DFT results

According to LDA, ScSi2V(010) in Pmc21, No. 26 (slab thickness = 15.1 Å) has an electron work function of 3.42 eV.

At the LDA level, a sheet of Al2PbGeI2 in P3m1 (2 layers) shows a DOS within ~0.2 eV of E_F of 0.323 states/eV per atom.

According to PBE, pyrite-type RhSe2(001) (slab thickness = 6.1 Å) has a DOS within ~0.2 eV of E_F of 1.022 states/eV per atom.

According to PET-OMat-S (machine-learned potential), N3TaW2 in P-62m, No. 189 has an elastic stiffness c44 of 127.8 GPa.

According to PBE+D3(BJ), a freestanding sheet of 2H-GaS (layer count 4) has an E_vac − E_CBM of 3.93 eV.

According to r2SCAN, wurtzite AlAs(10-10) (slab thickness = 13.9 Å) has an E_vac − E_CBM of 3.75 eV. Measurements on AlAs (F-43m) find an electron affinity of 3.5 eV (approximate value).

At the PET-OMat-S (machine-learned potential) level, CoHf2Ni3Si4 in Cm, No. 8 shows a volume of 13.5 Å³/atom.

According to PBE, FeLiP(100) in P4/nmm, No. 129 (slab thickness = 3.6 Å) (remark: doubtful: the average over energy may be far from the value at the Fermi level itself, and can even change the other way) has a DOS within ~0.2 eV of E_F of 0.985 states/eV per atom.

According to HSE06@PBE, HfSSe in Cm has a calculated direct gap E_g,dir of 1.620 eV.

According to rev-vdW-DF2, a freestanding sheet of MoSeTe3W in Pm, No. 6 (layer count 2) (remark: doubtful) has an E_vac − E_CBM of 4.34 eV.

According to PBE, neutral Va_Mg in B2MgSi2 in P21/c, No. 14 (30-atom supercell) has a DOS within ~0.4 eV of E_F of 0.277 states/eV per atom.

According to PBEsol, ordered Ge0.75Si0.25(100) in C2/m, No. 12 (d_slab = 19.5 Å, hydrogen termination) has an ionization potential (IP) of 4.40 eV.